We ran r2SCAN on TaHfSi (tantalum hafnium silicide) (Fmmm) and found that its DOS near EF (about ±0.2 eV) is 0.520 states/eV per atom, its intraband plasma frequency ωp (isotropic average) is 4.027 eV and its orientation-averaged ρλ product is 14.89 10⁻¹⁶ Ω m². When Pt (Im-3m) is calculated with PBEsol, the DOS near EF (about ±0.2 eV) is 0.971 states/eV per atom, the mean Fermi speed is 6.739 10⁵ m/s and the E − E_fcc is 122.3 meV/atom. When ordered PdIn0.5Ga0.5 (P4/mmm) is calculated with LAK (remark: doubtful), the DOS near EF (about ±0.2 eV) is 0.398 states/eV per atom and the mean Fermi speed is 7.075 10⁵ m/s. We ran r2SCAN+D3(BJ)-ATM on Cu3AsS2Se2 (C2) and found that its DOS near EF (about ±0.2 eV) is 0.153 states/eV per atom. We ran r2SCAN on antiperovskite Gd3AlC (biaxial ε∥ = -1.2%, (001) plane) and found that its DOS near EF (about ±0.2 eV) is 0.476 states/eV per atom, its spin polarization P close to the Fermi level is -26.15 %, its largest local magnetic moment (spin contribution) is 7.023 μB, its strain energy is 3.817 meV/atom and its average of the two in-plane principal stresses (tension taken as positive) is -2.174 GPa. When Pt3SSe2Te3 (P3m1) is calculated with MS1, the DOS near EF (about ±0.2 eV) is 0.290 states/eV per atom. When intermetallic Pd2Sn3 (P-3m1) is calculated with SG4, the DOS near EF (about ±0.2 eV) is 0.458 states/eV per atom. We ran HSE06 on intermetallic AlNi (R-3m) and found that its DOS near EF (about ±0.2 eV) is 0.254 states/eV per atom and its mean Fermi speed is 9.680 10⁵ m/s. We ran r2SCAN+rVV10 on Zr3NiO (Cmcm) (+0.75% biaxial strain in the (010) plane) and found that its DOS near EF (about ±0.2 eV) is 0.653 states/eV per atom, its strain energy is 1.715 meV/atom and its average of the two in-plane principal stresses (tension taken as positive) is 2.228 GPa. When MgHg3S2Se2 (R-3m) (same cell size and shape as MgPb3S2Se2) is calculated with HSE06, the DOS near EF (about ±0.2 eV) is 0.308 states/eV per atom. When TiRhAg2 (I4/mmm) is calculated with PBEsol, the DOS near EF (about ±0.2 eV) is 0.418 states/eV per atom and the mean Fermi speed is 4.033 10⁵ m/s. When intermetallic TiNbVW (F-43m) (biaxial ε∥ = -0.75%, (001) plane) is calculated with PBEsol, the DOS near EF (about ±0.2 eV) is 1.613 states/eV per atom, the mean Fermi speed is 3.939 10⁵ m/s, the strain energy is 1.355 meV/atom and the average of the two in-plane principal stresses (tension taken as positive) is -2.007 GPa.